Simulation summary

ZrPdSn in F-43m, +2% biaxial strain in the (111) plane, other dimensions held; r2SCAN; lowest optical phonon frequency at Γ (imaginary shown as negative): 159.5 cm-1
CuPtF₆ in No. 148, [0001] axis strained uniaxially by -1%; r2SCAN; lowest optical phonon frequency at Γ (imaginary shown as negative): -1119 cm-1